Simulation summary

We ran transition-state theory on optB88-vdW//r2SCAN+rVV10 (no better than guessing on published processes) on the initial uptake of trimethylaluminium after the inhibitor bis(dimethylamino)dimethylsilane (100 Pa; a full layer wherever it stays) on clean (111) surface of copper in comparison with amorphous Al₂O₃ bearing 7.2 OH per square nanometer (precursor pressure at the surface 10 Pa) (remark: r2SCAN+rVV10 missed its lab check on sticking probabilities; first steps on ideal surfaces, not a film's selectivity; one patch of a glass that a learned potential made; the limits are for a further step that takes 1 s or no time; the slab has a lower form; this approach missed its lab check on selectivity) and found that its lower bound on log10(r_uptake on Cu(111) / r_uptake on Al₂O₃) at 150 °C is -8.4 and its upper bound on log10 of the uptake-rate ratio, Cu(111) to Al₂O₃, at 150 °C is 0.2.